Calculated properties

Within r2SCANh, MnNi5O12Ti2 (R3) is found to have a computed band gap of 2.02 eV.

Within DD-r2SCANH with spin-orbit coupling, GeO6TeZn (P312) is found to have a computed band gap of 5.24 eV.